{"formula": "diamond cubic Si", "sg": "#227", "case": "H interstitial complexed with an Ag substitutional (Hᵢ–Ag(Si)), charge -1, spin 1/2, about Cs symmetry, nucleus: Si with 3 Si at 2.31 to 2.32 Å and 1 Ag at 2.36 Å, 4.08 Å from the atom with the most spin", "xc": "r²SCAN on HSE06 geometries", "remark": "not fully relaxed", "∫(ρ↑ − ρ↓) dV over the atom's Voronoi cell [electrons]": 0.007}